DFT results

r²SCAN run on tetragonal Pd2BiNaF8 (I422, No. 97) finished: V/N = 13.8 Å3/atom
r2SCAN+rVV10 run on orthorhombic Bi3Sc4Se (Cmmm, No. 65) (remark: metallic, and in good metals electrons carry most of the heat) finished: κe at 300 K (Wiedemann–Franz, r2SCAN) = 23 W m⁻¹ K⁻¹, bulk modulus divided by modulus of rigidity = 1.67, compressional wave velocity = 4.15 km s⁻¹, transverse sound velocity = 2.39 km s⁻¹, Debye-averaged speed of sound = 2.65 km s⁻¹, Debye temperature θD = 270 K, glass limit of κ_lat = 0.58 W m⁻¹ K⁻¹
r²SCAN run on rhombohedral Au6RhSr12 (R-3, No. 148) finished: first-neighbor distance r(Sr–Rh) = 2.91 Å, first-neighbor distance r(Sr–Au) = 3.08 Å
r²SCAN run on monoclinic ZrO5Se (C2/c, No. 15) finished: V/N = 14.8 Å3/atom
r²SCAN run on monoclinic La4PNS2 (P2/m, No. 10) finished: intraband plasma frequency = 3.41 eV, Fermi-surface rms average of vF = 5.62 ×10⁵ m/s, interconnect figure of merit ρλ = 25.1 ×10⁻¹⁶ Ω m², minimum plasma energy ħω_p = 3.28 eV, highest plasma frequency ωp in any direction = 3.64 eV, best-axis ρλ = 21.9 ×10⁻¹⁶ Ω m²
r²SCAN run on Mg5Ga5Al2 (C2/m) finished: principal EFG component Vzz at the Al site = 1.18 ×10²¹ V/m², (Vxx − Vyy)/Vzz at the Al site = 0.51, abs(CQ) for Al = 4.19 MHz, highest Al NQR frequency = 1.20 MHz
r²SCAN run on orthorhombic Np2PdNaS4 (Cmcm, No. 63) finished: net magnetic moment μ = 0.88 Bohr magnetons per atom
r²SCAN run on VB (Pnma) finished: principal EFG component Vzz at the V site = 0.83 ×10²¹ V/m², (Vxx − Vyy)/Vzz at the V site = 0.34, abs(CQ) for V = 1.05 MHz, highest V NQR frequency = 0.222 MHz, principal EFG component Vzz at the B site = -0.19 ×10²¹ V/m², (Vxx − Vyy)/Vzz at the B site = 0.55